crystal, space group, case, theory, remark, result, expt.
rhombohedral Ti2Pt3Zn2, R-3m, "(0001) surface, 6.6 Å thick layer", HSE, -, work function 4.40 eV, -
triclinic CaAu10Ag2, P-1, -, GGA-PBEsol, doubtful, density of states within about 0.4 eV of the Fermi level 0.257 states/eV per atom, -
tetragonal In2AlTe4, I-42m, "neutral aluminum interstitial (Al_i), 28-atom supercell, referenced to the pure elements", r²SCAN, -, formation energy 1.36 eV, -
tetragonal CrMnAl2, P4mm, -, GGA-PBEsol, -, bulk modulus 172 GPa, -
orthorhombic LuVO3, Pnma, "(100) surface, 8.3 Å thick layer", GGA-PBEsol, -, calculated band gap 0.00 eV, -
monoclinic Sc8RuCu2, C2/m, "(110) surface, 8.9 Å thick layer", r2SCAN+SOC, -, surface energy 1.57 J/m², -
cubic Ti2C, -, "germanium atom occupying a titanium lattice site (Ge_Ti), 1 out of 32", HSE, -, density of states within about 0.4 eV of the Fermi level 0.355 states/eV per atom, -
orthorhombic ordered BaAg2Sn1.5Ge0.5, Amm2, -, r²SCAN, -, mean distance from Ge to its 5 nearest neighbours 2.672 Å, -
monoclinic Y6AsSe5, C2/m, "nitrogen atom occupying a selenium lattice site (N_Se) (site 2 of 3), 1 out of 15", DFT-LDA, doubtful: it includes the strain energy of another functional's geometry, substitution energy 0.17 eV, -
monoclinic Sc2Ni2GaSi, C2/m, -, HSE, -, calculated band gap 0.00 eV, -
tetragonal Ca4Pd3Sb8, P-4m2, "gold atom occupying a palladium lattice site (Au_Pd) (site 2 of 3), 1 out of 6", r²SCAN, -, density of states within about 0.4 eV of the Fermi level 0.580 states/eV per atom, -
tetragonal AgBiOSe, P4/nmm, "(101) surface, 7.3 Å thick layer", r²SCAN, -, ionization potential 5.01 eV, -
trigonal NaSrLaBr6, P3, "neutral bromine vacancy defect (Vac_Br) (next to 8 Br, 2 La, 1 Na and 1 Sr), periodic cell with 27 atoms", r2SCAN-L, -, net spin moment of the cell 1 μB; largest spin moment on one atom 0.239 μB, -
triclinic Mg9LaRh3, P-1, "neutral magnesium vacancy defect (Vac_Mg) (next to 1 La, 6 Mg and 3 Rh), 26-atom supercell, referenced to the pure elements", r²SCAN, -, formation energy 0.85 eV, -
monoclinic NiV2O6, C2/c, "(001) surface, 10.6 Å thick layer", r2SCAN+rVV10, -, calculated band gap 1.82 eV, -
triclinic Y6Bi2Sb3Te, P-1, "indium atom occupying an antimony lattice site (In_Sb) (site 1 of 2), 1 out of 9", r2SCAN+SOC, doubtful: it includes the strain energy of another functional's geometry, substitution energy 2.14 eV, -
monoclinic MgAuBiTe3, P21/m, -, optB86b-vdW, -, density of states within about 0.4 eV of the Fermi level 0.235 states/eV per atom, -
tetragonal Y4Sc3, I4/mmm, "(101) surface, 10.2 Å thick layer", r²SCAN, doubtful: it includes the strain energy of another functional's geometry, surface energy 1.14 J/m², -
orthorhombic CaLaNiCu, Amm2, "(010) surface, 3.9 Å thick layer", r²SCAN, doubtful, density of states within about 0.2 eV of the Fermi level 0.795 states/eV per atom, -
monoclinic ordered Sr1.5Ca0.5AuP, Cm, -, HSE, -, bulk modulus 31 GPa, -
monoclinic La2Ni3Si2, C2/m, "(100) surface, 9.5 Å thick layer", r2SCAN+rVV10, -, density of states within about 0.2 eV of the Fermi level 0.662 states/eV per atom, -
La3Ir, -, "(100)-oriented film, around 11 Å in thickness", HSE, -, calculated band gap 0.00 eV, -
hexagonal Ca3NiAl3Si2, P-62m, "(10-10) surface, 5.9 Å thick layer", BLYP, doubtful: it includes the strain energy of another functional's geometry, surface energy 0.89 J/m², -
Pd2AuSi4, R-3m, "(10-11) surface, 10.0 Å film", DFT-LDA, doubtful: it includes the strain energy of another functional's geometry, surface energy 1.04 J/m², -
PbSnPo2, R-3m, "(11-20) surface, 9.2 Å film", r²SCAN, -, ionization potential 4.52 eV, -
rhombohedral In2O3, R-3, "(11-20) surface, 11.1 Å thick layer", HSE03, -, calculated band gap 2.17 eV, "bulk In2O3 (Ia-3): band gap 2.6 eV (298 K, indirect)"
orthorhombic V2Pt, Fmmm, -, PBEsol+DMFT, -, largest lasting moment of a d shell in the paramagnet 0.349 μB; largest instantaneous moment of a d shell 1.933 μB; mass enhancement of the quasiparticles 1.363, -
monoclinic Li4Nb4SO7, Cm, -, r²SCAN, -, volume 10.4 Å³ per atom, -
monoclinic VMn2Se3, Pm, "neutral manganese interstitial (Mn_i), periodic cell with 24 atoms", HISS, doubtful, net spin moment of the cell 5 μB, -
tetragonal ordered Cd0.2Hg0.8S0.4Se0.6, I-4m2, "(100) surface, 6.4 Å thick layer", TASK, -, electron affinity 4.09 eV, -
hexagonal Nb2CN, P-6m2, -, TM, -, density of states within about 0.4 eV of the Fermi level 0.395 states/eV per atom, -
tetragonal RbKMgH4, I4mm, -, GGA-PBEsol, -, elastic constant C33 36.60 GPa; elastic constant C44 12.21 GPa; Poisson's ratio (Hill average) 0.202; longitudinal speed of sound in a polycrystal 4.418 km/s; transverse speed of sound in a polycrystal 2.700 km/s; elastic Debye temperature 351.1 K, -